Simulation summary

Crystal; Space group; System; Method; Formation energy [eV]
N6TiVW4; Pm; neutral W vacancy (Vac_W) (site 2 of 4), 24-atom cell, μi = μi(pure element); PET-OMat-S (machine-learned potential); -0.81
BiGeSbTe4; P2; neutral Sb antisite on the Ge site (Sb_Ge) (6-fold site), 28-atom cell, μi = μi(pure element); MACE-MPA-0 (machine-learned potential); -0.01